{"formula": "4H-SiC", "case": "complex of silicon-site gallium and a fluorine interstitial defect, 4H polytype, charge -1, spin 1/2, on the hexagonal site of Si, about C1 symmetry, nucleus: Si with 1 F at 1.79 Å and 4 C at 1.89 to 1.94 Å, 1.89 Å from the atom with the most spin", "xc": "HSE06", "remark": "this charge is never the stable one", "spin density integrated over the atom's Voronoi cell [electrons]": -0.007, "local s-channel spin population (PAW-sphere projection) [electrons]": -0.003, "p-projected spin magnetization within the atom's PAW sphere [electrons]": -0.007, "d-projected spin magnetization within the atom's PAW sphere [electrons]": 0.001}
{"formula": "β-Si3N4", "case": "silicon-site palladium, charge 0, spin 1, about C1 symmetry, nucleus: Si with 4 N at 1.68 to 1.74 Å, 3.07 Å from the atom with the most spin", "xc": "DD-PBE0 on HSE06 geometries", "remark": "the ground state is unsure", "spin density integrated over the atom's Voronoi cell [electrons]": 0.011}